Computed values

Calculations on Cl on O's site in amorphous In-Zn oxide (In:Zn = 5:1) (Fermi level at the conduction band minimum, against ½Cl2 and ½O2) with DD-PBE0 (remark: a learned potential made the glass; not checked against measurements; some sites trap no further electrons) yield a standard deviation over sites of the formation energy (charge +1) of 0.25 eV.